crystal, symmetry, case, functional, result
monoclinic zirconia, No. 14, "Ta–Ca defect pair (TaZr–CaZr), q = -2, S = 1/2, approximately C1 symmetry", PBEsol on HSE06 geometries, total calcium spin population 0.00 electrons; total oxygen spin population 0.28 electrons; total tantalum spin population 0.46 electrons; total zirconium spin population 0.26 electrons
β-gallium oxide, -, "Zn–Ca defect pair (ZnGa–CaGa), net charge -1, electron spin 1/2, host Ga sites with 4 bonds to O averaging 1.84 Å and 6 averaging 2.00 Å, symmetry close to C1", PBEsol on HSE06 geometries, total calcium spin population 0.00 electrons; total gallium spin population -0.01 electrons; total oxygen spin population 0.99 electrons; total zinc spin population 0.03 electrons
gallium nitride, -, "Fe–Ca defect pair (FeGa–CaGa), charge state 0, S = 2, approximately Cs symmetry", r2SCAN on HSE06 geometries, total calcium spin population 0.00 electrons; total iron spin population 3.40 electrons; total gallium spin population 0.14 electrons; total nitrogen spin population 0.46 electrons